r2SCAN run on YPd3Au2 (Cmmm) finished: avg. Bader charge (Y) = 1.79 e, avg. Bader charge (Pd) = -0.31 e, avg. Bader charge (Au) = -0.43 e